Calculated properties

| Crystal | Space group | System | Theory | Remark | Result |
|---|---|---|---|---|---|
| Ru solute at the Σ3 (112)[1-10] STGB in fcc Cu | - | substitutional at a Cu site 2.0 Å from the GB plane, one solute per 0.63 nm² | r2SCAN | this method missed its lab check | segregation energy relative to a substitutional site in bulk Cu (negative = favorable segregation) 0.07 eV |
| free-standing α-PbO2-type (Pbcn) GeO2(110) slab with 3 cation layers | - | indices defined for lattice constants 4.3, 5.3, 4.8 Å, nothing adsorbed | PBEsol on r2SCAN+rVV10 geometries | not checked against measurements | E_surf (mean of both faces) 1.28 J/m2; relative energy with respect to the bulk rutile phase (P42/mnm) 533.5 meV per cation; energy of the parent bulk crystal relative to bulk rutile (P42/mnm) 98.0 meV per cation; unsigned vacuum potential jump ΔV_vac between opposite faces 0.00 eV |
| free pair of neutral calcium and molybdenum atoms | - | lowest state identified, spin-unrestricted SCF | scalar-relativistic MP2 | unlike r2SCAN's | net unpaired electron count at an internuclear distance of 1.3 Å 2; net unpaired electron count at an internuclear distance of 1.4 Å 2; net unpaired electron count at an internuclear distance of 1.5 Å 2; net unpaired electron count at an internuclear distance of 1.6 Å 2; net unpaired electron count at an internuclear distance of 2.4 Å 6 |
| HfF4 in the amorphous phase | - | top Hf atom (originally bonded to 6 F) carrying 2 Br (the surface has 2 F fewer), surface area of 1.39 nm² per cell | r2SCAN+rVV10 | one site of one small amorphous model | net Bader charge on the Hf atom 2.64 e; total Bader charge on the ligands -1.09 e; outward atomic displacement of Hf 0.03 angstrom; shortest hafnium–surface bond length 2.06 angstrom; no. of Hf-surface bonds left 4 |
| gas-phase dissociative electron attachment e⁻ + GeH2Me → GeH2⁻ + CH3 | - | - | ωB97M-V//ωB97X-D3(BJ) | not checked against measurements | thermodynamic threshold energy at 0 K 1.08 eV |
| clean tungsten (110) versus OH-terminated amorphous SiO2 (4.1 OH/nm²) | - | initial uptake of Hf(NO3)4 after the inhibitor bis(dimethylamino)dimethylsilane (100 Pa; a full layer wherever it stays), under 10 Pa of precursor | transition-state theory on r2SCAN+rVV10 (no better than guessing on published processes) | this method missed its lab check on sticking probabilities; first steps on ideal surfaces, not a film's selectivity; one patch of a glass that a learned potential made; the slab has a lower form; this approach missed its lab check on selectivity; uptake on SiO2 is rough; uptake on W(110) may be too high | log10 of the W(110)/SiO2 uptake rate ratio at 150 °C 10.2; log10 of the W(110)/SiO2 uptake rate ratio at 250 °C 8.8; log10 of the W(110)/SiO2 uptake rate ratio at 350 °C 8.2 |
| BH2* dissociation to BH* + H* at the (0001) surface of cobalt | - | - | optB88-vdW//rev-vdW-DF2 | not checked against measurements | ΔE of reaction with adsorbates at infinite separation -0.07 eV |
| free pair of neutral vanadium and chromium atoms | - | lowest-energy state found, zero impact parameter, as a function of c.m. collision energy | scalar-relativistic MP2 | not checked against measurements | distance of closest approach at 100 eV 0.866 angstrom; distance of closest approach at 300 eV 0.686 angstrom; distance of closest approach at 1000 eV 0.504 angstrom; distance of closest approach at 3000 eV 0.3379 angstrom |
| otherwise H-covered Si(001)-2×1, with its top layer of Ge | - | reaction SiH2* → Si* + H2(g) (elimination from an adsorbed fragment; the group's H leaves with one of its own H atoms) bridging neighbouring atoms of two dimers in one row (Ge and Ge), 2.36 nm² cell | ωB97M-V//r2SCAN+rVV10 | not checked against measurements | energy barrier 2.13 eV; energy barrier of the reverse surface reaction, from adsorbed products 0.75 eV |
| reaction CH4* → CH3* + H* on Al/Ni-terminated NiAl(110) precovered with 8.5 CH3 per nm² | - | in-plane cell area 0.94 nm² | r2SCAN+rVV10//rev-vdW-DF2 | the same calculation in rev-vdW-DF2 missed its lab check on clean surfaces' barriers; the barrier may be too high, as the path starts above the reactants' lowest state | activation energy from the adsorbed reactant 2.28 eV; ETS − E(separately adsorbed products) 0.80 eV; ETS relative to the gas-phase reactant 2.14 eV; transition-state energy relative to that on the clean surface, both referenced to the gas phase 0.97 eV |
| fivefold site of GaF3(01-12) | - | reaction Ga(OCH3)3* → Ga vacancy + Ga(OCH3)3(g) at a top Ga atom (originally bonded to 5 F), surface area of 2.01 nm² per cell | rev-vdW-DF2//r2SCAN+rVV10 | not checked against measurements; a state may be metastable | etch product desorption energy 3.97 eV |
| free-standing 1T-SnS2 monolayer with an Fe interstitial inside the layer | - | - | r2SCAN+rVV10 | the same atoms are lower as another defect; not checked against measurements | binding energy of the free neutral atom to the sheet (positive if bound) 3.20 eV |
| β-Si3N4(0001) surface terminated with 6.0 OH nm⁻² and 6.0 NH nm⁻² | - | reaction OH* + AcOH → OAc* + H2O (AcOH = acetic acid), 1.50 nm² periodic slab, gas held at 10 Pa | transition-state theory on HSE06-D3(BJ)//r2SCAN+rVV10 | r2SCAN+rVV10 missed its lab check on sticking probabilities; the slab has a lower form | Arrhenius activation energy referenced to the adsorbed state at 250 °C 1.74 eV; log10 k_fwd (k_fwd in s⁻¹, adsorbed reactant) at 250 °C -5.2; log kb (base 10, backward reaction, s⁻¹) at 250 °C 0.4; decadic logarithm of the reaction probability per incident molecule at 250 °C -15.3 |
| (Mg, Si)-codoped w-GaN with Mg on 25% and Si on 25% of cation sites | - | single-domain, fully relaxed Ga24Mg12Si12N48 supercell, one special quasi-random structure | HSE06 | the same calculation in r2SCAN+rVV10 missed its lab check | piezo coefficient d33 4.1 pm/V; piezo coefficient d31 -1.8 pm/V; piezo coefficient d15 -2.7 pm/V; clamped-film piezoelectric coefficient d33,f along c 3.08 pm/V |
| an isolated pair of neutral Ni and La atoms | - | lowest electronic state found, relative to the separate atoms | scalar-relativistic MP2 | not checked against measurements; less sure, as one determinant describes the pair poorly | interaction energy at a separation of 1.1 Å 83.60 eV; interaction energy at a separation of 1.2 Å 49.57 eV |
| reaction Ru(Me-amd)2(CO)2* + H* → Ru(Me-amd)(CO)2* + HMe-amd* on Ru(0001) | - | HMe-amd: N,N'-dimethylacetamidine, Me-amd: N,N'-dimethylacetamidinate | harmonic transition-state theory on RPBE//rev-vdW-DF2 | the saddle is only one stage's, and another may be higher; DFT didn't follow the whole path | log10 k_fwd (s⁻¹ per site, unit coverages) at 200 °C 8.0; log10 k_fwd (s⁻¹ per site, unit coverages) at 300 °C 9.1; log10 k_fwd (s⁻¹ per site, unit coverages) at 400 °C 9.8; log10 of the reverse rate constant in s⁻¹ at 300 °C, per site at unit coverages 3.3 |
| layered hexagonal GaN doped with 8.33 cat% La, held flat | - | epitaxially strained to the (0001) plane of the wurtzite phase at +1% biaxial strain, single Ga44La4N48 SQS | r2SCAN | the same calculation in HSE06 missed its lab check | calculated bandgap (counting any defect levels) 1.95 eV |
| the aqueous reaction H2O + [Si(OH)3(BH3)]⁻ → Si(OH)4 + [BH4]⁻ | - | undissociated molecules at 1 mol/L in pure water, no explicit solvent | PBE0-D3(BJ)/SMD//B3LYP-D4 | checked against only a few measurements | ΔrG(25 °C) -98.5 kJ/mol |
| otherwise adsorbate-free Si(001) 2×1 surface with one As atom in the subsurface directly under the adsorption site | - | reaction H* + H* → H2(g) (recombinative desorption) at neighbouring atoms of two dimers in one row (Si-H and Si-H), A = 2.36 nm² per surface cell | transition-state theory on RPBE//r2SCAN+rVV10 | r2SCAN+rVV10 missed its lab check on barriers; a bare dimer is flat rather than buckled in some state; its electronic state is in doubt; the path was followed in a higher electronic state | log₁₀ of the first-order rate constant for barrier crossing at 400 °C, in s⁻¹ -3.4; log₁₀ of the first-order rate constant for barrier crossing at 600 °C, in s⁻¹ 0.6; log₁₀ of the first-order rate constant for barrier crossing at 800 °C, in s⁻¹ 3.1; log₁₀ of the first-order rate constant for barrier crossing at 1000 °C, in s⁻¹ 4.9 |
| dissociative ionization of gas-phase CBr2I2 by electron impact to give CBrI2⁺ + Br + 2e⁻ | - | - | ωB97M-V//ωB97X-D3(BJ) | - | thermodynamic threshold energy at 0 K 9.77 eV |
| a-Ta2O5 with a surface OH coverage of 4.7 per nm² | - | MoCl5 adsorbed on a full inhibitor layer of bis(dimethylamino)dimethylsilane (bound by SiMe2(NMe2)2 + H* → SiC4H12N* + C2H7N; 3.1 per nm²), less one molecule per cell,, A = 1.27 nm² per cell | r2SCAN+rVV10 | one patch of a glass that a learned potential made; the adsorbed precursor is ionized, so this holds only at about one per cell; the slab has a lower form | shortest distance from the molecule's Cl to the surface's H 2.03 angstrom; height of the precursor Mo atom above the topmost heavy atom of the undisturbed layer 0.2 angstrom; net charge of the adsorbed molecule by Bader charge analysis -0.58 e |
| CCCHCHCCC adsorbed on Mo(110) | - | - | rev-vdW-DF2 | - | adsorbate net charge from Bader charge analysis -2.92 e; work function change upon adsorption at one adsorbate per 1.12 nm² -0.28 eV; harmonic ν_max of the adsorbate 3053 1/cm |
| AuAl2 (purple gold) | Fm-3m, No. 225 | missing Al atom (v_Al) | r2SCAN | this method missed its lab check on diffusion in compounds | migration barrier Em 1.10 eV; activation enthalpy of diffusion, ΔHf + ΔHm, at stoichiometry and 300 °C 2.66 eV |
| Mo3Si (trimolybdenum silicide) | Pm-3n, No. 223 | neutral missing Mo atom (v_Mo), reference state for the removed atom: pure Mo | RPBE on rescaled r2SCAN geometries | not checked against measurements | formation enthalpy 2.07 eV |
| non-crystalline In-Ga oxide of metal composition In:Ga = 3:1 | - | O atom (neighbours In at 2.04 Å (which has 6 O), In at 2.06 Å (5 O), In at 2.07 Å (3 O); 3.63 Å from the defect) at an O vacancy (charge 0; the missing O was bonded to 4 In; nearest metals In at 1.8 Å, In at 2.2 Å, In at 2.3 Å, In at 2.4 Å and Ga at 3.6 Å), broadened by 1 eV, energy scale aligned to the experimental peak of ZnO | r2SCAN with a full core hole | not checked against measurements; a learned potential made the glass | O K-edge absorption cross section at the 1st of 4 peaks 0.82 Mb; absolute height of the 2nd of 4 peaks in the oxygen K-edge absorption spectrum 0.83 Mb; O K-edge XANES intensity at the top of peak 3 of 4 (as a cross section) 0.63 Mb; σ_abs at the 4th of 4 O K-edge maxima 0.44 Mb |
| bare Ir(111) | - | surface Ir atom (bonded to 9 Ir, and to N of the adsorbate; 0.1 Å above the adsorbate-free surface's top heavy atom) beside intact adsorbed N2O, coverage 0.98 per nm² | RPBE ΔSCF on r2SCAN+rVV10 geometries | at best metastable, as a reacted form is lower | Ir 4f7/2 BE (vs. EF, one-point calibration to experiment) 60.76 eV; binding energy offset of the iridium 4f7/2 photoemission peak from the substrate's own peak -0.04 eV |
| GaAs (gallium(III) arsenide) | - | H-B pair (H_i–B_Ga), charge 0, C3v symmetry, atom: the defect's H, with 1 B as neighbours | r2SCAN | - | largest eigenvalue of the on-site force-constant matrix (all other atoms held fixed) 14.3 eV/Å²; intermediate principal value of the onsite force-constant tensor Φii (all other atoms clamped) 2.17 eV/Å²; self-force constant along the softest principal axis with the rest of the lattice frozen 2.17 eV/Å²; harmonic ZPE(H) − ZPE(D) 62 meV |
| clean C54-TiSi2(001) | - | C atom (bonded to 2 C and O, and to Si of the surface) of intact adsorbed acetylacetone (enol), adsorbed at a surface density of 0.64 × 10¹⁴ per cm² | RPBE ΔSCF on r2SCAN+rVV10 geometries | not checked against measurements; the thin slab distorts; the surface is metastable, as it has a lower form | core-level C 1s binding-energy shift (relative to C bonded to O and 2 C in gaseous Hacac, 1.31, 1.38 and 1.49 Å from its heavy neighbours, after adding the adsorbate-free surface's work function) -2.95 eV |
| surface-bound SiCl on the mixed Co/Si-terminated (110) plane of CoSi2 | - | in-plane cell area 1.21 nm² | rev-vdW-DF2 | not checked against measurements; lies above a mixture of thinner and denser layers in rev-vdW-DF2 | mean energy of formation per adspecies at a surface density of 3.3 nm⁻², relative to SiH4(g), HCl(g) and H2(g) -1.66 eV; mean energy of formation per adspecies at a surface density of 4.9 nm⁻², relative to SiH4(g), HCl(g) and H2(g) -1.65 eV; mean energy of formation per adspecies at a surface density of 8.2 nm⁻², relative to SiH4(g), HCl(g) and H2(g) -1.62 eV |
| β-gallia | C2/m, No. 12 | Pd on the Ga site (Pd_Ga), minimum-energy configuration at every charge state | DD-r2SCAN | the supercell may bias an open shell's anisotropy; not checked against measurements | lowest principal value of the elastic dipole tensor for q = -1, EF = E_VBM (positive = expansive) 8.8 eV; middle principal elastic dipole moment at charge -1, Fermi level at VBM (sign convention: positive expands the crystal) 11.3 eV; largest principal elastic dipole component, q = -1, Fermi level referenced to and set at the VBM (positive sign for lattice dilation) 13.4 eV |
| B2 RuGa | Pm-3m | r2SCAN structure | HSE06 + Boltzmann transport with a constant mean free path | the same calculation in r2SCAN missed its lab check | low-field Hall coefficient R0 at T = 295 K 1.74 ×10⁻¹⁰ m³/C |
| SiMe(NMe2)3 adsorbed on hydroxylated α-Al2O3(0001), with 15.3 bridging OH per nm² | - | 0.73 intact molecules per nm² | rev-vdW-DF2//r2SCAN+rVV10 | not checked against measurements | adsorption energy E_ads (negative = exothermic) -0.70 eV |